AuPd8 in I4/mmm, neutral V_Pd center (next to 2 Au and 10 Pd), 27-atom cell, Au-rich; DFT (PBEsol); formation energy: 1.37 eV
cotunnite hafnium oxide in Pnma, In_Hf center, 1 in 8; HISS; computed widest gap near the Fermi level: 3.056 eV; computed gap between filled and empty levels: 2.407 eV; net spin moment of the cell: 1 μB; largest spin moment on one atom: 0.753 μB; vs lab value: undoped HfO2 (monoclinic, P21/c): band gap 5.8 eV
ZnIrScY, slab model of the (110) surface, about 10 Å thick, with Hf for the outermost Sc; WC; density of states within about 0.2 eV of the Fermi level: 0.713 states/eV per atom
In3Al2P5 in Cm, (010) surface, 8.1 Å film; DFT (PBEsol); surface energy: 0.78 J/m²